crystal & space group & case & method & remark & result \\
\hline
Ti₃SiO₈ & P2/m, #10 & - & r²SCAN & - & a-axis length 4.491 Å; unit-cell parameter b 2.882 Å; length of lattice vector c 9.041 Å \\
Ag4Sc4CdIn3Al4 & Immm & - & r²SCAN & - & DOS within ~0.4 eV of EF 0.537 states/eV per atom; enthalpy of mixing ΔH_mix from the Pmmm end members AgScInAl and AgScCdAl 0.478 meV/atom \\
MgSiO3 post-perovskite & Cmcm & Cr substituting for Si, 1 in 12 & HSE06 & - & a-axis length 2.692 Å; unit-cell parameter b 9.100 Å; length of lattice vector c 6.671 Å; doped-site bond distance d_avg, averaged over the 6 nearest neighbours 1.888 Å; per-atom volume change ΔV/V0 1.034 % \\
VWCr2 & Fm-3m & neutral Cr vacancy, 32-atom cell & r²SCAN & - & mean outward NN displacement Δr around the defect -0.046 Å; largest atomic shift in the host crystal 0.060 Å \\
WRu₁₂ & Im3̄, #204 & - & r²SCAN & - & DOS within ~0.4 eV of EF 1.089 states/eV per atom \\
SrPt3Al2 & P6/mmm & Si substituting for Al, 8.33% Si & LAK & - & DOS within ~0.4 eV of EF 0.273 states/eV per atom \\
CaPbSn₂Te₂S₂ & Imma, #74 & - & MACE-MPA-0 (machine-learned potential) & doubtful: the cell and its end members may not have kept one structure & enthalpy of mixing ΔH_mix from the Imma end members CaPbSn₂Te₄ and CaPbSn₂S₄ 75.65 meV/atom \\
SrSiV2O8 & P-3 & - & HSE06 & - & E_form -2.7 eV atom⁻¹ \\
Y₆AlSb₂(101̄0) slab & P6̄2m, #189 & 14.1 Å slab & PBEsol & - & work function φ 3.1 eV \\
WCr2PtN & P4/mmm & neutral Cr-on-W antisite, 40-atom cell & PBEsol+DMFT & - & maximum long-time d-shell magnetic moment in the paramagnetic phase 2.865 μB; max. d-shell μ_inst 3.277 μB \\
In3GaAsPSb2 & Amm2 & - & PBEsol & - & longitudinal acoustic velocity (polycrystalline average) 3.955 km/s; transverse acoustic velocity vT in polycrystalline form 2.147 km/s; elastic Debye temperature θD 231.9 K \\
RbK2TeH & P4/mmm & - & LDA & doubtful: it includes the strain energy of another functional's geometry & E_form -0.7 eV atom⁻¹ \\
Ca₄SnTe₅ & I4/mmm, #139 & - & r²SCAN & doubtful: two programs disagree under PBEsol & extinction coefficient k at 589 nm 3.200 \\
Ca2MnI6 & - & Br substituting for I in a sheet, 1 in 24 & r²SCAN & - & energy of substitution -0.6 eV \\
Mg₂IrCu₃ & R3̄m, #166 & neutral Ir on the Cu site (Ir_Cu), periodic cell with 24 atoms & r²SCAN & - & DOS within ~0.4 eV of EF 0.457 states/eV per atom \\
MgGaNO & Pca21 & (100) surface, 8.4 Å film & PBEsol & - & surface energy 1.6 J/m² \\
Na₂LaYTe₃S & Pm, #6 & - & PBEsol & - & E_form -1.4 eV atom⁻¹ \\
Fe₅O₈ & - & thin (110)-oriented layer, around 10 angstroms thick, outermost oxygen swapped out for selenium & HSE06 & - & largest local spin magnetic moment μ_spin 4.051 μB \\
Cu2ZnGeTe4 & I-42m & Pt substituting for Zn, 1 in 4 & HSE06 & doubtful: it includes the strain energy of another functional's geometry & energy of substitution 1.3 eV \\
LaPbSbO₆(112̄0) slab & P312, #149 & 10.9 Å slab & HSE06 & - & VBM depth below vacuum 7.8 eV \\
half-Heusler TaCoSn & F-43m & - & PBEsol & - & calculated electronic band gap 1.1 eV \\
ordered Hf₀.₆Zr₀.₄N & Cm, #8 & neutral missing Zr atom (v_Zr) (site 1 of 2), supercell size: 30 atoms, reference: pure elements & PBEsol & - & formation enthalpy 3.5 eV \\
Cu₂ZrS₃ & P2₁/m, #11 & 2D sheet, 1-layer slab & r²SCAN+D3(BJ) & - & electron affinity 4.6 eV \\
AlNbC₂(112̄0) slab & R3̄m, #166 & 7.8 Å slab & HSE06 & - & calculated electronic band gap 0.0 eV \\